Simulation summary

According to RPBE on rescaled r2SCAN geometries, a free-standing 3.95 nm thick (111) film of Rh [Fm-3m] (18 atomic layers, 300 K, current along [10-1]) (remark: not checked against measurements; functionals differ widely on its moments) has a G_ball/W (ΔE_F = -0.2 eV) of 96.8 G₀/nm, a G_ball/W (ΔE_F = -0.1 eV) of 94.8 G₀/nm, a G_ball/W (ΔE_F = +0.1 eV) of 93.7 G₀/nm and a G_ball/W (ΔE_F = +0.2 eV) of 93.5 G₀/nm. At the ωB97M-V//r2SCAN+rVV10 with a CCSD(T) cluster correction level, the reaction O-SiH2(NEt2)* + OH → O-SiH(NEt2)(OH)* + H (ligand's substitution by a radical; following O-H* + SiH2(NEt2)2 → O-SiH2(NEt2)* + HNEt2; the grafted Si is bonded to one O of the surface) on hydroxylated α-cristobalite SiO2(101) with 4.9 single silanols per nm² (1.63 nm² supercell) (remark: not checked against measurements; an electron probably moves on adsorption; the surface has already gained unpaired spins) shows a reactant adsorption energy (negative if bound) of -2.13 eV. According to LAK on r2SCAN geometries, an O atom (bonded to 2 In, 1 Ga and 1 Zn; 3.56 Å from the defect) at an O vacancy (charge +2; the missing O was bonded to 2 In and 2 Zn; nearest metals Zn at 2.2 Å, In at 2.5 Å, Zn at 2.6 Å, In at 2.7 Å and Zn at 3.6 Å) in amorphous oxide with a metal composition of In:Ga:Zn = 3:1:1 (remark: such values missed their lab check; a learned potential made the glass) has a ¹⁷O C_Q of 2.60 MHz. At the r2SCAN level, a pair made of tantalum at the hafnium position and silicon at the hafnium position in orthorhombic HfO2 [Pca2_1, no. 29] (ground-state configuration in each charge state) (remark: not checked against measurements) shows a ΔV_rel (q = -1, E_F = E_V) of 2.4 Å³, a trace of the relaxation volume tensor for q = -1, E_F at the CBM of 0.7 Å³, a linear strain dependence of the formation energy under in-plane biaxial tension on (001), defect charge -1, Fermi level pinned at the valence band edge of -152 meV/% and a ∂E_form/∂ε for [100] uniaxial loading with free lateral relaxation, tensile strain positive, charge -1, Fermi energy at the VBM of -57 meV/%.